Formula  Space group  System  Method  Result
samarium ruthenium silicide SmRuSi  P4/nmm, #129  (001) slab, Sm termination above Si  DFT (r2SCAN)  electron work function 2.58 eV
lanthanum copper oxide La₈Cu₃O₁₆  P1, #1  (011̄) slab, O termination above La and O, from the bulk band edges  DFT (r2SCAN)  CBM depth below vacuum 3.71 eV